First-principles data

At the DFT (r2SCAN) level, a (V_N + 2F) defect near the interface of Si3N4 on the polar surfaces of Al0.25Ga0.75N (site in Al0.25Ga0.75N, distance to interface 1 = 1.4 Å, Al0.25Ga0.75N(0001) metal face next to Si3N4) (remark: one site in one model; not checked against measurements) shows a binding energy (positive if bound) relative to 2 separate atoms of interstitial F 6.0 Å into the Al0.25Ga0.75N (Fermi level at the VBM of Al0.25Ga0.75N) of 8.83 eV, a binding energy (positive if bound) relative to 2 separate atoms of interstitial F 6.0 Å into the Al0.25Ga0.75N (Fermi level at mid-gap of Al0.25Ga0.75N) of 6.10 eV and a binding energy (positive if bound) relative to 2 separate atoms of interstitial F 6.0 Å into the Al0.25Ga0.75N (Fermi level at the CBM of Al0.25Ga0.75N) of 3.66 eV.